At the r²SCAN+rVV10 level, MoO2Cl2 adsorbed on a full inhibitor layer of (dimethylamino)trimethylsilane (bound by SiMe3(NMe2) → SiC5H14N* + ½ H2; 2.0 per nm²) on bare tetragonal W2N(001), β-Mo2N-type (1.46 nm² supercell) (remark: not checked against measurements; its electronic state is in doubt; the slab has a lower form) shows a molecular adsorption energy (negative if bound) of -6.29 eV. According to RPBE//r²SCAN+rVV10, bis(1-dimethylamino-2-propoxo)copper adsorbed on clean (111) facet of Cu (1.48 nm² supercell) (remark: not checked against measurements; a lower, reacted state exists) has a molecular adsorption energy (negative if bound) of 0.23 eV. According to optB88-vdW//r²SCAN+rVV10, tetrakis(dimethylamido)hafnium adsorbed on a full inhibitor layer of butyl(dimethylamino)dimethylsilane (bound by SiMe2(nBu)(NMe2) + H* → SiC6H15* + C2H7N; 2.5 per nm²), less one molecule per cell, on amorphous HfO2 with 6.7 OH per nm² (1.19 nm² cell) (remark: not checked against measurements; includes a rearrangement of the surface; one patch of a glass that a learned potential made) has a molecular adsorption energy (negative if bound) of -0.83 eV. According to optB88-vdW//r²SCAN+rVV10, H2O adsorbed on a full inhibitor layer of aniline (bound by aniline → C6H6N* + ½ H2; 2.7 per nm²) on clean (110) facet of W (1.48 nm² supercell) (remark: r2SCAN+rVV10 missed its lab check on layers' densities and losses) has a molecular adsorption energy (negative if bound) of -0.37 eV. At the r²SCAN+rVV10 level, H2 adsorbed on Si(100)-(2×1), with one H on each dimer atom, carrying the product of Si-H* + Ru(tmm)(CO)3 → Si-Ru(CO)3(tmm·H)* (1.18 nm² supercell) (remark: not checked against measurements; the precursor's own reaction is doubtful) shows a molecular adsorption energy (negative if bound) of -0.04 eV. According to optB88-vdW//r²SCAN+rVV10, MoO2Cl2 adsorbed on a full inhibitor layer of butyltrihydroxysilane (bound by Si(nBu)(OH)3 → SiC4H11O3* + ½ H2; 5.2 per nm²) on bare Mo(110) (1.54 nm² cell) (remark: not checked against measurements; includes a rearrangement of the surface; the adsorbed precursor is ionized, so this holds only at about one per cell; the reference layer relaxed to a lower form) has a molecular adsorption energy (negative if bound) of -0.99 eV. According to optB88-vdW//r²SCAN+rVV10, bis(cyclopentadienyl)cobalt adsorbed on a full inhibitor layer of acetylacetone (enol) (bound by Hacac → C5H7O2* + ½ H2; 2.5 per nm²), less one molecule per cell, on clean (0001) facet of Ru (1.57 nm² supercell) (remark: not checked against measurements) has a molecular adsorption energy (negative if bound) of -1.26 eV. According to HSE06-D3(BJ)//r²SCAN+rVV10, MoO2Cl2 adsorbed on a full inhibitor layer of phenol (bound by phenol + OH* → C6H5O* + H2O; 4.1 per nm²) on a-SiO2 with an OH site density of 4.1 sites/nm² (1.45 nm² supercell) (remark: not checked against measurements; one patch of a glass that a learned potential made; the slab has a lower form) has a molecular adsorption energy (negative if bound) of -0.62 eV. According to rev-vdW-DF2//r²SCAN+rVV10, tricarbonyl(cycloheptatriene)molybdenum adsorbed on hydroxylated (-111) surface of monoclinic ZrO2, with 4.5 bridging OH groups per nm² (1.33 nm² supercell) (remark: not checked against measurements; a lower, reacted state exists; includes a rearrangement of the surface) has a molecular adsorption energy (negative if bound) of -0.87 eV. According to HSE06-D3(BJ)//r²SCAN+rVV10, H2O adsorbed on a full inhibitor layer of 3-hexyne (bound by hexyne + H* → C6H11*; 2.8 per nm²) on wurtzite CoO(0001) with 5.7 bridging OH per nm² (a model of cobalt's native oxide) (1.40 nm² cell) (remark: r2SCAN+rVV10 missed its lab check on layers' densities and losses; includes a rearrangement of the surface) has a molecular adsorption energy (negative if bound) of -0.80 eV. At the rev-vdW-DF2//r²SCAN+rVV10 level, H2 adsorbed on amorphous WO3 with 4.1 OH per nm² (a model of tungsten's native oxide), carrying the product of O-H* + Ru(acac)2(CO)2 → O-Ru(acac)(CO)2* + Hacac (1.46 nm² supercell) (remark: not checked against measurements; one patch of a glass that a learned potential made; the precursor's own reaction is doubtful) shows a molecular adsorption energy (negative if bound) of -0.08 eV. At the r²SCAN+rVV10 level, (dimethylamino)trimethylsilane adsorbed on bare β-Mo2N(001) (1.44 nm² supercell) (remark: not checked against measurements; r2SCAN+rVV10's magnetism here may be an artefact; the slab has a lower form) shows a molecular adsorption energy (negative if bound) of -1.63 eV. At the rev-vdW-DF2//r²SCAN+rVV10 level, tricarbonyl(1,3-cyclohexadiene)ruthenium adsorbed on a full inhibitor layer of aniline (bound by aniline → C6H6N* + ½ H2; 4.5 per nm²), less one molecule per cell, on bare TiN(100) slab (1.78 nm² supercell) (remark: not checked against measurements) shows a molecular adsorption energy (negative if bound) of -0.50 eV. According to HSE06-D3(BJ)//r²SCAN+rVV10, HfCl4 adsorbed on a full inhibitor layer of aniline (bound by aniline → C6H6N* + H*; 2.7 per nm²) on bare a-Al2O3 (1.11 nm² supercell) (remark: not checked against measurements; one patch of a glass that a learned potential made) has a molecular adsorption energy (negative if bound) of -1.48 eV. At the RPBE//r²SCAN+rVV10 level, tricarbonyl(trimethylenemethane)ruthenium adsorbed on clean (111) facet of Rh (0.99 nm² supercell) (remark: not checked against measurements; its electronic state is in doubt; r2SCAN+rVV10's magnetism here may be an artefact) shows a molecular adsorption energy (negative if bound) of -0.77 eV. At the HSE06-D3(BJ)//r²SCAN+rVV10 level, H2 adsorbed on Ru(EtCp)(NC4H4)-exposed amorphous Ta2O5 (4.7 OH·nm⁻²) carrying O-Ru(EtCp)* from reaction with O-H*, with pyrrole released (1.27 nm² supercell) (remark: not checked against measurements; one patch of a glass that a learned potential made; the slab has a lower form) shows a molecular adsorption energy (negative if bound) of -0.38 eV.